Computed values

Task: estimate the r2SCAN+rVV10 result for PdAu3I8 (C2/m, No. 12).
Answer: mean Bader charge (Pd) 0.18 e, mean Bader charge (Au) 0.13 e and mean Bader charge (I) -0.07 e

Task: estimate the DFT (r2SCAN) result for the Mössbauer signal from 155Gd nuclei in tetragonal BaGd2Mn2O7 (P4_2/mnm, No. 136).
Answer: isomer shift against a source in SmPd3 (Gd) 0.54 mm/s, quadrupole coupling (Gd) -5.34 mm/s, field gradient Vzz (Gd) -12.1 ×10²¹ V/m² and field gradient's asymmetry (Gd) 0.87

Q: What does r2SCAN+U give for LiBaVF6 (C2)?
A: The other spins edge below the valence band top is 3.49 eV and the other spins edge above the conduction band bottom is 1.25 eV.

Task: estimate the r2SCAN shifted to the HSE06 gap result for AgBiOS (P4/nmm, No. 129).
Answer: calculated onset above band gap 0.39 eV, onset of direct absorption at 10 per μm 2.57 eV, direct absorption at 589 nm 2.8 per μm and efficiency of an ideal solar cell 0.5 μm thick by direct absorption 19.5 %